When Mg₃Cd₂HgTe₆ (P3m1) is calculated with WC, the computed bandgap energy is 0.58 eV.

We ran GGA-PBEsol on BeHg2Zn2Te5 (R3m) and found that its computed bandgap energy is 0.32 eV.

We ran HSE on Nb₈Cu (I4/mmm) and found that its computed bandgap energy is 0.00 eV.

We ran r2SCANh on Ca₂MgN₂ (C2/m) ((001) in-plane biaxial strain of +1%) and found that its computed bandgap energy is 1.18 eV.

We ran rSCAN on KIBr₂ (R3̄m) and found that its computed bandgap energy is 1.99 eV.

We ran HSE on Ta₂RhRu (P4/mmm) (with the lattice vectors of Ta₂RhCo) and found that its computed bandgap energy is 0.00 eV.

We ran HSE06+D3(BJ) on bismuthinite (Bi2S3) (Pnma) and found that its computed bandgap energy is 1.86 eV. Experiment gives it a band gap of 1.3 eV (298 K).

We ran HSE on ordered Mg₀.₇₅Cd₀.₂₅O (Pmmm) (with the lattice vectors of Mg₃ZnO₄) and found that its computed bandgap energy is 3.92 eV.

We ran HSE on 6H-PbI₂ (P3m1) and found that its computed bandgap energy is 2.94 eV. When PbI2 (P-3m1) is measured, the band gap is 2.3 eV.

When WPd₃In₂ (P4/mmm) is calculated with r²SCAN, the computed bandgap energy is 0.00 eV.

When LiInF₄ (Cmmm) (with the lattice vectors of LiGaF₄) is calculated with HSE, the computed bandgap energy is 7.00 eV.

When MoTe₂ (P6̄m2) ((0001) in-plane biaxial strain of +1%) is calculated with r2SCAN+rVV10, the computed bandgap energy is 1.05 eV. Experimentally, unstrained MoTe2 (P63/mmc) has a band gap of 1.0 eV (indirect, bulk).

We ran MS-B86bl on SrCd2Si2 (I4/mmm) and found that its computed bandgap energy is 0.00 eV.

We ran HSE on ordered Ba₀.₅Sr₀.₅TeO₃ (R3̄) and found that its computed bandgap energy is 4.97 eV.

When Zr₃PtGa₅ (P6̄2m) is calculated with HSE, the computed bandgap energy is 0.00 eV.

We ran SOGGA11-X on Ag₂TeI₄ (I4/m) ((100) in-plane biaxial strain of -0.8%) and found that its computed bandgap energy is 4.03 eV.

When ordered SiS₀.₅Te₀.₅Se (Cm) is calculated with GW (G₀W₀@r2SCAN), the computed bandgap energy is 3.02 eV.

We ran r²SCAN on Nb3Ag2 (I4/mmm) and found that its computed bandgap energy is 0.00 eV.

We ran HSE on InGa₂P₂Sb (Imm2) (under uniaxial strain of -1.5% in the [010] direction) and found that its computed bandgap energy is 0.88 eV.

When hexagonal CrSi₂ (-3.6% [0001] uniaxial strain, lateral dimensions fixed) is calculated with PBE0-1/3, the computed bandgap energy is 2.70 eV. As measured, unstrained CrSi2 (C40, P6222) has a band gap of 0.35 eV (single crystal).

When Hf₃VC₄ (I4/mmm) is calculated with HSE, the computed bandgap energy is 0.00 eV.

We ran GGA-PBEsol on BaNi3Li2 (P6/mmm) (on the lattice of BaNi3Zn2) and found that its computed bandgap energy is 0.00 eV.

When hexagonal CdS (under uniaxial strain of -2% in the [0001] direction) is calculated with GGA-PBEsol, the computed bandgap energy is 1.12 eV. When unstrained CdS (wurtzite, P63mc) is measured, the band gap is 2.45 eV.

We ran r²SCAN on B1 TiC (+1.5% [110] uniaxial strain, lateral dimensions fixed) and found that its computed bandgap energy is 0.00 eV.

When Cs2Cd3Zr2S8 (P-1) is calculated with GGA-PBEsol, the computed bandgap energy is 2.39 eV.

When Sn₃Te₅Se (R3) is calculated with rev-vdW-DF2, the computed bandgap energy is 0.00 eV.

When ordered In₁.₅Al₀.₅S₃ (Cm) is calculated with LDA, the computed bandgap energy is 0.47 eV.

When ordered In₀.₂Al₀.₈P (Imm2) is calculated with GW (G₀W₀@r2SCAN), the computed bandgap energy is 2.21 eV.

When ordered Ga₀.₂₅Al₀.₇₅As (P3m1) (with the lattice vectors of InAl₃As₄) is calculated with HSE, the computed bandgap energy is 1.61 eV. In the lab, unstrained Ga0.25Al0.75As (alloy, F-43m) shows a band gap of 2.0 eV (300 K, indirect, Schottky barrier photoresponse).

When AlS (P6₃/mmc) (at a pressure of 3 GPa) is calculated with DD-RSH-CAM, the computed bandgap energy is 2.48 eV.

When KMg₂Cd₂As₃ (R3̄m) is calculated with LDA, the computed bandgap energy is 0.21 eV.

We ran GGA-PBEsol on FeMg₂ (Cmcm) and found that its computed bandgap energy is 0.00 eV.